DFT results

Calculations on a Ge substitutional on In (site 1 of 2) in γ-InSe (space group R3m) (site fraction 1/14) with r²SCAN+rVV10 (remark: doubtful) yield a total spin moment per cell of 0.484 Bohr magnetons and a maximum local spin moment of 0.061 Bohr magnetons.

With PBE, we obtain for a neutral In vacancy (site 1 of 2) in In2Ga3AlSb6 (space group P3m1) (cell size N_atoms = 36) (remark: doubtful: the moment doesn't fit the electron count, so bands are partly filled on this k-mesh) a total spin moment per cell of 0.527 Bohr magnetons and a maximum local spin moment of 0.053 Bohr magnetons.

With PBE+D3(BJ), we obtain for an As substitutional on C in Ti2CO2 (space group I-4m2) (site fraction 1/5) (remark: doubtful: the moment doesn't fit the electron count, so bands are partly filled on this k-mesh) a total spin moment per cell of 0.546 Bohr magnetons and a maximum local spin moment of 0.048 Bohr magnetons.

With PBE, we obtain for Ir substituting for Ru in marcasite-type RuAs2 (space group Pnnm) (1 in 8) (remark: doubtful) a total spin moment per cell of 0.355 Bohr magnetons and a maximum local spin moment of 0.070 Bohr magnetons.